First-principles data

Crystal & Space group & System & Theory & Result \\
\hline
InZn$_{3}$ & Cmcm & - & HSE & theoretical band gap 0.0 eV \\
TiTl$_{3}$OF$_{5}$ & P1 & - & HSE & cell length a 6.089 angstrom; lattice constant b 6.300 angstrom; c 6.662 angstrom \\
TiPdTe4 & P-3m1 & Pt substituting for Pd, 1 in 4 & mBEEF & density of states within about 0.4 eV of the Fermi energy 0.557 states/eV per atom \\
Ga2Ti2O7 & P21/c & - & HSE & formation enthalpy -2.6 eV/atom \\